formula, space group, case, experiment, method, remark, formation energy [eV/atom]
orthorhombic barium disilicide, -, -, formation enthalpy -36.6 kcal/mol (298 K), PBE, -, -0.4
Sn2GeSiO8, P2/m, -, -, rVV10, doubtful: it includes the strain energy of another functional's geometry, -1.9
GaAlN2, #8, -, -, PW91, doubtful: it includes the strain energy of another functional's geometry, -0.9
lithium persulfide, #194, -, -, PBE+D3(BJ), -, -1.1
In5Mg, #189, -, -, PET-OMAD-S (machine-learned potential), -, 0.0
HfSn4Ge3N8, #6, -, -, PBE, doubtful: it includes the strain energy of another functional's geometry, 0.0
Hf3Se5S, #157, "atomically thin sheet, 1-layer", -, LDA, doubtful: it includes the strain energy of another functional's geometry, -1.3
Cd3MgO4, #38, -, -, PBEsol+D3, doubtful: it includes the strain energy of another functional's geometry, -1.4